RPBE predicts that a neutral vacancy on the Ga sublattice (VGa) in Ga$_{2}$AlPAs$_{2}$ (I$\bar{4}$m2, no. 119) (+2% biaxial epitaxial strain on (001) (ordered-phase indexing), 30-atom simulation cell) (remark: doubtful: the moment doesn't fit the electron count, so bands are partly filled on this k-mesh) has a net magnetic moment of the simulation cell (spin only) of 1.196 Bohr magnetons and a largest local spin magnetic moment μ$_{spin}$ of 0.114 Bohr magnetons.
r2SCAN gives a neutral vacancy on the Y sublattice (VY) in NaYS$_{2}$ (sodium yttrium sulfide) (R$\bar{3}$m, no. 166) (periodic cell with 28 atoms) a net magnetic moment of the simulation cell (spin only) of 3.001 Bohr magnetons and a largest local spin magnetic moment μ$_{spin}$ of 0.268 Bohr magnetons.
PBE predicts that substitutional P on the O site (PO) (2-fold site) in BiSi$_{2}$NbO$_{8}$ (I$\bar{4}$m2, no. 119) (1 out of 24) has a net magnetic moment of the simulation cell (spin only) of 1 Bohr magnetons and a largest local spin magnetic moment μ$_{spin}$ of 0.469 Bohr magnetons.
PBEsol predicts that neutral interstitial O (O$_{i}$) in delafossite copper indium oxide (periodic cell with 28 atoms) has a net magnetic moment of the simulation cell (spin only) of 2 Bohr magnetons and a largest local spin magnetic moment μ$_{spin}$ of 0.415 Bohr magnetons.
PBEsol predicts that In substituting for Sn (site 2 of 3) in Ge2Sn3SiN8 (Pm) (1 in 6) (remark: doubtful) has a net magnetic moment of the simulation cell (spin only) of 0.494 Bohr magnetons and a largest local spin magnetic moment μ$_{spin}$ of 0.137 Bohr magnetons.
PBEsol predicts that a neutral vacancy on the Cd sublattice (VCd) (site 5 of 6) in Cd$_{3}$S$_{2}$Se (Cm, no. 8) (periodic cell with 36 atoms) (remark: doubtful) has a net magnetic moment of the simulation cell (spin only) of 0.306 Bohr magnetons and a largest local spin magnetic moment μ$_{spin}$ of 0.073 Bohr magnetons.
PBE predicts that neutral interstitial Mo (Mo$_{i}$) in Ba$_{2}$CaMoO$_{6}$ (I4/m, no. 87) (periodic cell with 30 atoms) (remark: doubtful) has a net magnetic moment of the simulation cell (spin only) of 0.125 Bohr magnetons and a largest local spin magnetic moment μ$_{spin}$ of 0.641 Bohr magnetons.
revPBE predicts that a neutral vacancy on the B sublattice (VB) in Na$_{3}$BN$_{2}$ (P2$_{1}$/c, no. 14) (periodic cell with 24 atoms) has a net magnetic moment of the simulation cell (spin only) of 1 Bohr magnetons and a largest local spin magnetic moment μ$_{spin}$ of 0.338 Bohr magnetons.
LDA predicts that As substituting for S (site 1 of 3) in Ag2ZnSnS4 (Pmn21) (1 in 16) has a net magnetic moment of the simulation cell (spin only) of 0.923 Bohr magnetons and a largest local spin magnetic moment μ$_{spin}$ of 0.408 Bohr magnetons.
PBE predicts that substitutional N on the O site (NO) in cubic barium zirconate (16.7% N doping) has a net magnetic moment of the simulation cell (spin only) of 1 Bohr magnetons and a largest local spin magnetic moment μ$_{spin}$ of 0.273 Bohr magnetons.
LDA predicts that substitutional Si on the B site (SiB) in a sheet of BN (boron nitride) (1 out of 16) has a net magnetic moment of the simulation cell (spin only) of 1 Bohr magnetons and a largest local spin magnetic moment μ$_{spin}$ of 0.757 Bohr magnetons.
PBE+D3 gives substitutional As on the Te site (AsTe) in InGaSeTe (P$\bar{6}$m2, no. 187) (1 out of 8) (remark: doubtful: the moment doesn't fit the electron count, so bands are partly filled on this k-mesh) a net magnetic moment of the simulation cell (spin only) of 0.555 Bohr magnetons and a largest local spin magnetic moment μ$_{spin}$ of 0.085 Bohr magnetons.